Simulation summary

Crystal  Theory  Remark  Thermochemical threshold energy at 0 K [eV]
gas-phase dissociative electron attachment e⁻ + Ir(EtCp)(C2H4) → Ir(C2H4)⁻ + EtCp  r²SCAN-D4//ωB97X-D3(BJ)  not checked against measurements; a ground state's spin is unsure  3.14